Simulation summary

HISS gives an interstitial molybdenum atom in α-GaN (total magnetic moment 0 μB for q = +4 and 1 μB for q = +3, metastable configuration at q = +3) (remark: a lower electronic state was found; an unsure charge correction; such barriers missed their lab check, and real ones can be far lower) a Marcus capture barrier (electron capture at charge +4) of 0.50 eV, a classical capture barrier from the configuration-coordinate curves (hole capture at charge +3) of 0.00 eV and a Marcus capture barrier (hole capture at charge +3) of 0.00 eV. rev-vdW-DF2 predicts that atomic F adsorbed on Mo(110) precovered with 16.9 Si per nm² (1.12 nm² cell) has a net Bader charge on the adsorbate of -0.86 e, a work function change on adsorption of 0.19 eV and a highest harmonic wavenumber of the adsorbate of 632 cm-1. DFT-HSE06 predicts that N on O's site next to N on O's site in alpha-Al2O3 [R-3c] (charge -1, spin 1/2, about C1 symmetry, nucleus: O with 4 Al at 1.86 to 1.99 Å, 2.74 Å from the atom with the most spin) has an isotropic ¹⁷O hyperfine coupling a of -10.3 MHz, an axial ¹⁷O hyperfine coupling b (A∥ = a + 2b) of -4.02 MHz, a quadrupole coupling eQVzz/h of ¹⁷O of 2.40 MHz, a field-gradient asymmetry η of 0.51, a net spin on the atom (in its Voronoi cell) of 0.024 electrons and a net s spin on the atom (in its PAW sphere) of 0.001 electrons. PBE0-D3(BJ)/SMD//B3LYP-D4 gives the silicon nitride wet-etch step in which water, aided by H2SO4, cleaves the Si-N bond of the model cluster SiF3-NHSiH3 in aqueous solution (associative mechanism, 3 additional explicit waters, preformed etchant complex at 1 mol/L) (remark: this method missed its lab check; the change with temperature is unreliable; rough, as its top isn't a saddle; ωB97M-V's Si-N barriers are far below those from measured etch rates) a log10 of the Eyring rate per bond in s⁻¹ (80 °C, 1 mol/L of preassociated etchant) of 4.2 and a log10 of the Eyring rate per bond in s⁻¹ (160 °C, 1 mol/L of preassociated etchant) of 4.1. r²SCAN+rVV10 gives the reaction B-O + H2O → B-OH + H-O of one molecule with one B-O bond in borosilicate glass with an atomic ratio B:Si = 4:15 (modeled as Si30B8O72) (at one 1.36 Å bond chosen for a low-energy saddle point, where the B under attack has 3 O neighbours and the leaving O has 1 B and 1 Si, its other bond lying at 141° to this one) (remark: this method missed its lab check on reaction energies; the glass is a bond-switching model) a reaction energy (from the free gas and the empty glass, negative if favourable) of -0.61 eV. harmonic transition-state theory on optB88-vdW//rev-vdW-DF2 gives Ru(CH3)* + H* -> Ru* + CH4* on ruthenium(0001) (remark: the same calculation in rev-vdW-DF2 missed its lab check on barriers; only an estimate, as no saddle converged) a log10 of the forward rate constant in s⁻¹ (200 °C, per site at unit coverages) of 3.7, a log10 of the forward rate constant in s⁻¹ (300 °C, per site at unit coverages) of 5.3, a log10 of the forward rate constant in s⁻¹ (400 °C, per site at unit coverages) of 6.5 and a log10 of the backward rate constant in s⁻¹ (300 °C, per site at unit coverages) of 7.3. DFT-PBEsol gives an interstitial hydrogen atom next to a boron vacancy in h-BN [P63/mmc] (at the measured lattice, charge -2, C1 symmetry) (remark: the structure may be metastable in r2SCAN) a bond length H-N (at the defect) of 1.092 Å and a distance H···N (to the nearest acceptor that the defect's H faces) of 1.587 Å. DFT-HSE06 predicts that an interstitial nitrogen atom next to fluorine replacing oxygen in monoclinic HfO2 (q = +1, S = 1/2, 3-fold coordinated O site with a mean Hf–O distance of 2.08 Å, approximate C1 symmetry) (remark: this charge is never the stable one) has a net spin on all the F atoms of 0.00 electrons, a net spin on all the Hf atoms of -0.01 electrons, a net spin on all the N atoms of 0.73 electrons and a net spin on all the O atoms of 0.28 electrons. DFT-r2SCAN predicts that an O atom (bonded to 2 Ga and 1 Zn; 3.52 Å from the defect) at an O vacancy (charge 0; the missing O was bonded to 3 Ga; nearest metals Ga at 1.4 Å, Ga at 1.6 Å, Ga at 2.3 Å, Zn at 3.2 Å and Ga at 3.3 Å) in amorphous ternary oxide containing gallium and zinc in a mole ratio of 2 to 1 (remark: not checked against measurements; a learned potential made the glass; with the core hole its sign may differ) has an initial-state O 1s binding-energy shift (relative to its element's mean in the defect-free film) of 0.18 eV and an initial-state O 1s binding-energy shift (relative to the same atom without the defect) of 0.13 eV. optB86b-vdW gives a stack of MoS2, WS2 and WS2 (bottom to top) in AbA BcB AbA stacking (bottom-up stacking notation, uppercase anions, strained into a commensurate 1×1 cell) (remark: not checked against measurements) a lattice constant of 3.166 Å, an interlayer binding energy (per interface) of 24.98 meV/Å², an electrostatic potential step (vacuum above minus below) of 34.4 mV and an out-of-plane 2D polarization (positive upward) of 0.305 pC/m. ωB97M-V/SMD//B3LYP-D4 with no outer waters gives the aqueous conversion of [Hf(C2H3O2)2(OH)2(H2O)2] (pentagonal bipyramidal, singlet, ligand bound by 3 carboxyl O) to [Hf(C2H3O2)2(OH)2(H2O)] (pentagonal bipyramidal, singlet, ligand bound by 4 carboxyl O) (balanced by liquid water; ligand, in any protonation state: acetate) (remark: not checked against measurements) a standard Gibbs energy change at 25 °C of 2.1 kJ/mol. a collision-limit estimate on r²SCAN-D4//PBE0-D3(BJ) predicts that the gas-phase reaction CF3 → CF2 + F (remark: not checked against measurements) has a log10 of an upper bound on the high-pressure rate constant in s⁻¹ (200 °C) of -25.7, a log10 of an upper bound on the high-pressure rate constant in s⁻¹ (300 °C) of -18.2 and a log10 of an upper bound on the high-pressure rate constant in s⁻¹ (400 °C) of -13.0. DFT-r2SCAN gives a Ga atom (bonded to 4 O; 3.55 Å from the defect) at an O vacancy holding one H (charge -1; as H on metal; the missing O was bonded to 4 Ga; nearest metals Ga at 1.9 Å, Ga at 2.1 Å, Ga at 2.2 Å, Ga at 2.3 Å and Ga at 3.2 Å) in non-crystalline Ga2O3 (remark: such values missed their lab check; a learned potential made the glass; metals trap two of the electrons, and in HSE06 such forms are almost never as stable as charge +1) a quadrupole coupling C_Q of ⁷¹Ga of -17.9 MHz and a field-gradient asymmetry η of 0.64. LC-ωPBE-D3(BJ)/SMD//B3LYP-D4 gives Ge-Si bond breaking by F⁻(aq) in SiGe modeled as a Ge(SiH3)(OH)2-SiH3 cluster (3 additional explicit water molecules, 1 M etchant, associative mechanism) (remark: this method missed its lab check; the change with temperature is unreliable; ωB97M-V's barriers for Ge and SiGe are far above those from measured etch rates) a log10 of the Eyring rate per bond in s⁻¹ (80 °C, 1 mol/L of etchant) of -9.8. PBE0-D3(BJ)//ωB97X-D3(BJ) predicts that cleavage of the InH(NH2)–NH2 bond in gas-phase InH(NH2)2 (remark: not checked against measurements) has a bond dissociation energy at 0 K of 3.04 eV. harmonic transition-state theory on r²SCAN+rVV10//rev-vdW-DF2 gives scission of chemisorbed SiHI2 into adsorbed SiI2 and adsorbed H on CsCl-type RuSi(110) with Ru/Si termination (remark: the same calculation in rev-vdW-DF2 missed its lab check on barriers) a log10 of the forward rate constant in s⁻¹ (200 °C) of 5.1, a log10 of the forward rate constant in s⁻¹ (300 °C) of 6.6, a log10 of the forward rate constant in s⁻¹ (400 °C) of 7.7 and a log10 of the backward rate constant in s⁻¹ (300 °C, per site at unit coverages) of 10.9. r²SCAN+rVV10 predicts that a surface Zn atom (bonded to 3 O; 3.0 Å below the surface's top heavy atom) of clean surface of InGaZnO4 in the amorphous phase (remark: one small patch, and a learned potential made the glass) has a shortest bond length Zn-O of 1.89 Å and a longest bond length Zn-O of 1.96 Å. transition-state theory on rev-vdW-DF2//r²SCAN+rVV10 gives the reaction RuO4 → Ru* + O* + O* + O* + O* (in which further bonds part too) on clean C54-TiSi2(001) (1.57 nm² supercell, gas pressure 10 Pa) (remark: this method missed its lab check on sticking probabilities; a higher saddle may lie on the way; a lower path may exist; other bonds change too; the slab has a lower form) a log10 of the reverse rate constant in s⁻¹ (250 °C) of -4.1 and a log10 of the reaction probability per collision (250 °C) of 0.0. DFT-r2SCAN predicts that Ge [Fd-3m] (under [110] uniaxial compressive stress) has a lowest phonon frequency (over a small supercell's wavevectors without the translations, negative if imaginary, at 14% compressive strain) of 1.51 THz. r²SCAN+rVV10 predicts that one HCl molecule in amorphous SiOCN with 11% H (modelled as Si40O40N18C10H14) (at one cell's lowest site, centred 2.79 Å from the nearest atom of the undisturbed glass, closest contact H to O 1.88 Å) (remark: not checked against measurements; the glass is a bond-switching model; for the intact gas, which may also react with the glass) has a solution energy (from the free gas, negative if bound) of -0.56 eV and a zero-point correction to the solution energy of 0.05 eV. PBEsol on rescaled r²SCAN geometries predicts that a free-standing (10-10) nanofilm (thickness 1.12 nm) of MoP [P-6m2] (8-atomic-layer slab, asymmetric termination, ordered F adsorption on the P-terminated top side at a coverage of 9.7 × 10¹⁴ atoms/cm²) (remark: not checked against measurements) has an adsorption energy per F atom (against ½ F2, negative if bound, without zero-point energy) of -3.27 eV. HSE06 on r²SCAN geometries gives an O atom (bonded to 3 In and 1 Ga at 1.87 to 2.24 Å) in amorphous ternary oxide containing indium and gallium in a mole ratio of 3 to 1 (quenched structure 2, no defects) (remark: such values missed their lab check; a learned potential made the glass) a quadrupole coupling C_Q of ¹⁷O of -2.62 MHz. DFT-r2SCAN gives an excess Ga atom dissolved in fluorosilicate glass (SiOF) at 7% F (total cell charge 0, mean over cells of the lowest-energy site) (remark: not checked against measurements; the glass is a bond-switching model) a solution energy (against bulk Ga) of 2.59 eV and a solution energy (against a free Ga atom) of -0.25 eV. LAK on r²SCAN geometries predicts that an O atom (bonded to 1 Ga and 3 Zn; to 1 Ga and 2 Zn without the defect; 3.45 Å from the defect) at interstitial H (charge -1; as a hydroxyl; nearest metals In at 2.4 Å, Zn at 2.5 Å, In at 2.6 Å, Zn at 2.6 Å and Ga at 3.5 Å) in amorphous In-Ga-Zn-O (In:Ga:Zn = 1:1:4) (remark: such values missed their lab check; a learned potential made the glass; it may ionize in a larger cell; metals trap two of the electrons, and in HSE06 such forms are almost never as stable as charge +1) has a quadrupole coupling C_Q of ¹⁷O of -2.32 MHz.